First-principles data

With HSE06 hybrid DFT, we obtain for tetragonal FMgNZn in I4$_{1}$md, No. 109 a theoretical band gap of 2.18 eV. Calculations on triclinic B$_{6}$Ba$_{3}$Ca$_{2}$N$_{12}$Na$_{2}$Sr$_{3}$ in P$\bar{1}$, No. 2 with HSE06 hybrid DFT yield an average volume per atom of 15.5 Å³ per atom. Calculations on the H interstitial in monoclinic KTe$_{4}$ in P2$_{1}$/c, No. 14 with r2SCAN meta-GGA yield a H binding energy (one added atom) of -0.95 eV, a volume change on inserting one H atom of 10.8 Å^3 and a H-induced change in net cell magnetic moment (one atom added) of 1 μ_B. With HSE06 hybrid DFT, we obtain for In7AlAs8 in C2 a theoretical band gap including spin-orbit coupling of 0.60 eV. With r2SCAN meta-GGA, we obtain for the (211) surface of LiBC in I41md a surface energy σ of 1.04 J m-2. With r2SCAN+rVV10, we obtain for triclinic Ag$_{14}$Cd$_{6}$GaGdSe$_{14}$Sn$_{6}$Te$_{14}$ in P1, No. 1 a density ρ of 5.95 g cm⁻³, a ΔE vs. competing phases of 76 meV per atom and an E$_{coh}$ per atom of 3.08 eV/atom. When FK (Fm-3m) is measured, the formation enthalpy is -134.46 kcal/mol (rock-salt). With DFT (PBEsol), we obtain for cubic FK in Fm$\bar{3}$m, No. 225 an E$_{form}$ of -2.72 eV/atom. With r2SCAN meta-GGA, we obtain for tetragonal AuTiW$_{2}$ in P4/nmm, No. 129 an E$_{form}$ of -0.24 eV/atom. With r2SCAN+rVV10, we obtain for a neutral I vacancy defect in rhombohedral BiISr$_{2}$ in R$\bar{3}$m, No. 166 (I-rich limit) a ΔE$_{f}$ of 3.79 eV. Calculations on CsCl-type RuSi with r2SCANh yield a net spin moment of 0.00 μB/atom. Calculations on M-LiO$_{8}$Ta$_{3}$ with r2SCAN meta-GGA yield a bulk modulus of 120 GPa. With r2SCAN+rVV10, we obtain for cubic As$_{5}$Ga$_{7}$Se$_{3}$ in P2$_{1}$3, No. 198 a bulk modulus of 58 GPa. Calculations on monoclinic Fe$_{2}$HfMn$_{4}$Nb$_{3}$Si$_{2}$ in Cm, No. 8 with r2SCAN meta-GGA yield a density ρ of 8.47 g cm⁻³, a ΔE vs. competing phases of 24 meV per atom, an E$_{coh}$ per atom of 5.13 eV/atom and a N(E$_{F}$) of 0.70 per eV per atom. With r2SCAN meta-GGA, we obtain for cubic Li$_{6}$MgO$_{4}$ in Fd$\bar{3}$m, No. 227 an E$_{form}$ of -2.07 eV/atom. With HSE06 hybrid DFT, we obtain for monoclinic BeCu$_{2}$S$_{2}$Se$_{2}$Si in C2, No. 5 an average volume per atom of 18.3 Å³ per atom. With r2SCAN meta-GGA, we obtain for the (001) surface of triclinic AgF$_{8}$InZr in P$\bar{1}$, No. 2 an ionization potential of 7.57 eV. Calculations on monoclinic Ag$_{2}$AlTi in P2/m, No. 10 with r2SCAN meta-GGA yield an average volume per atom of 16.7 Å³ per atom. Calculations on rhombohedral Cl$_{12}$Mo$_{6}$S$_{14}$Ti in R$\bar{3}$m, No. 166 with r2SCAN+D4 yield a density ρ of 3.10 g cm⁻³ and a ΔE vs. competing phases of 7 meV per atom. With r2SCAN+rVV10, we obtain for monoclinic Nb$_{3}$Ta$_{4}$Te$_{14}$ in C2/m, No. 12 a shear modulus μ of 26 GPa and an elastic modulus (E) of 65 GPa. Calculations on triclinic CeGe7O16 in P1 with r2SCAN meta-GGA yield a theoretical smallest valence-to-conduction band separation at the same k-point of 2.35 eV. With r2SCAN+rVV10, we obtain for rhombohedral BP$_{2}$Rb$_{4}$ in R$\bar{3}$m, No. 166 an average volume per atom of 35.3 Å³ per atom. Calculations on monoclinic MoN$_{2}$Ta in C2/m, No. 12 with r2SCAN meta-GGA yield a density ρ of 10.86 g cm⁻³, a ΔE vs. competing phases of 84 meV per atom, an E$_{coh}$ per atom of 6.66 eV/atom and a N(E$_{F}$) of 0.30 per eV per atom. With DFT (PBEsol), we obtain for triclinic Al$_{3}$Ga$_{5}$GeO$_{14}$ in P1, No. 1 a net spin moment of 0.00 μB/atom. With r2SCAN+U, we obtain for tetragonal HfLi$_{2}$MnO$_{4}$ in I$\bar{4}$m2, No. 119 an average volume per atom of 10.4 Å³ per atom.